Simulation summary

transition-state theory on HSE06-D3(BJ)//r²SCAN+rVV10 predicts that the reaction [C5H7O2]* + Ru(EtCp)2 → EtCp* + [C5H7O2]Ru(EtCp)* (Ru(EtCp)2 = bis(ethylcyclopentadienyl)ruthenium) at a full inhibitor layer of acetylacetone (enol) (bound by Hacac + OH* → C5H7O2* + H2O; 3.3 per nm²), less one molecule per cell, on non-crystalline HfO2 with 6.7 surface OH groups per square nanometer (1.19 nm² cell, gas at 10 Pa) (remark: not checked against measurements; crowded by its periodic images; from a constrained structure, not a true saddle; one patch of a glass that a learned potential made; with estimated vibrations) has a log10 of the rate constant from the adsorbed state in s⁻¹ at 250 °C of -38.9.
rev-vdW-DF2 predicts that Cu in place of one Si atom 3.0 Å below the Co/Si-terminated CoSi(100) surface has a vertical offset of Cu above the highest atoms of the clean substrate of -2.97 Å, an off-centre displacement of the copper atom of 0.01 Å, a Cu–Co nearest-neighbour distance of 2.42 Å, a Cu–Si nearest-neighbour distance of 2.62 Å, a QTAIM charge of Cu of 0.00 e and a max. host atom displacement of 0.16 Å.